TiPt<sub>2</sub>Se<sub>6</sub> (P-3m1), neutral missing Ti atom (VTi), 36-atom cell, μ<sub>i</sub> = μ<sub>i</sub>(pure element)
functional: PBE+D3(BJ)
energy of formation: 4.81 eV

Cs2FI (P4/mbm), (100) surface, 13.1 Å film
functional: PET-MAD-S 1.6 (machine-learned potential)
γ<sub>surf</sub>: 0.16 J/m²

CdO (F-43m), (110) slab, t<sub>film</sub> = 7.2 Å
functional: PBEsol
remark: doubtful
shortest interatomic distance: 2.070 Å

Na<sub>2</sub>PdAs<sub>2</sub> (Cmcm), (100) slab, t<sub>film</sub> = 9.0 Å
functional: PBEsol
workfunction: 3.57 eV